First-principles data

r²SCAN gives Pr₂NF₃ (C2/m) a splitting of the top two valence bands of 0.64 eV.